DFT results

| Crystal | Space group | Functional | G [GPa] | Young's modulus E [GPa] |
|---|---|---|---|---|
| NaCu3Ru4O12 | Im-3 | DFT (r2SCAN) | 105 | 273 |